First-principles data

## a-SiN:H with 20 at.% H (Si44N62H26 model), reaction Si-H + H2 → Si-H + H2 of one molecule with one Si-H bond, at one 1.47 Å bond picked as typical, with the attacked Si bonded to 1 H and 3 N, and the leaving H to 1 Si, with the molecule beside it, before it reacts
r2SCAN+rVV10 results
remark: the glass is a bond-switching model
distance between the attacked Si and the leaving H: 1.47 Å
r(Si_attacked–H_mol) for the molecule's attacking atom: 3.92 Å
distance of the transferred hydrogen from the incoming molecule's attacking hydrogen: 0.75 Å
distance between the leaving H and the transferred H: 2.14 Å

## hydrogenated amorphous silicon carbide (a-SiC:H, 42 at.% H, Si40C44H60 cell), reaction Si-H + NH3 → Si-NH2 + H2 of one molecule with one Si-H bond, at one 1.49 Å bond picked for a low transition state, with the attacked Si bonded to 1 H and 3 C, and the leaving H to 1 Si, with the molecule beside it, before it reacts
r2SCAN+rVV10 results
remark: the glass is a bond-switching model
distance between the attacked Si and the leaving H: 1.49 Å
d(Si–N) between the attacked atom and the N from the molecule: 3.84 Å
N(molecule)–H(transferred) distance: 1.02 Å
distance between the leaving H and the transferred H: 3.80 Å

## a-Si:H with C_H = 10 at.% (simulation cell: H12Si108), reaction Si-H + HF → Si-F + H2 of one molecule with one Si-H bond, at one 1.49 Å bond picked for a low transition state, with the attacked Si bonded to H at 1.49, H at 1.49, Si at 2.30 and Si at 2.30 Å, and the leaving H to Si at 1.49 Å, the 2nd of 2 such, with the molecule beside it, before it reacts
r2SCAN+rVV10 results
remark: a learned potential made the glass
distance between the attacked Si and the leaving H: 1.49 Å
d(Si–F) between the attacked atom and the F from the molecule: 4.68 Å
F(molecule)–H(transferred) distance: 0.94 Å
distance between the leaving H and the transferred H: 3.85 Å

## silicon-rich a-SiN:H ([H] = 13 at.%, cell composition Si52N56H16), reaction Si-H + HF → Si-F + H2 of one molecule with one Si-H bond, at one 1.47 Å bond picked as typical, with the attacked Si bonded to 1 H and 3 N, and the leaving H to 1 Si, with the molecule beside it, before it reacts
r2SCAN+rVV10 results
remark: the glass is a bond-switching model
distance between the attacked Si and the leaving H: 1.50 Å
d(Si–F) between the attacked atom and the F from the molecule: 3.11 Å
F(molecule)–H(transferred) distance: 0.97 Å
distance between the leaving H and the transferred H: 1.28 Å

## amorphous Si36N22C28H54 (SiCN:H, [H] = 39 at.%), reaction Si-H + H2S → Si-SH + H2 of one molecule with one Si-H bond, at one 1.49 Å bond picked for a low transition state, with the attacked Si bonded to 1 H, 2 N and 1 C, and the leaving H to 1 Si, with the molecule beside it, before it reacts
r2SCAN+rVV10 results
remark: the glass is a bond-switching model
distance between the attacked Si and the leaving H: 1.49 Å
d(Si–S) between the attacked atom and the S from the molecule: 4.42 Å
S(molecule)–H(transferred) distance: 1.34 Å
distance between the leaving H and the transferred H: 3.11 Å

## amorphous Si46N32C26H28 (SiCN:H, [H] = 21 at.%), reaction Si-H + NH3 → Si-NH2 + H2 of one molecule with one Si-H bond, at one 1.49 Å bond picked for a low transition state, with the attacked Si bonded to 1 H and 3 C, and the leaving H to 1 Si, with the molecule beside it, before it reacts
r2SCAN+rVV10 results
remark: the glass is a bond-switching model
distance between the attacked Si and the leaving H: 1.48 Å
d(Si–N) between the attacked atom and the N from the molecule: 3.75 Å
N(molecule)–H(transferred) distance: 1.02 Å
distance between the leaving H and the transferred H: 2.34 Å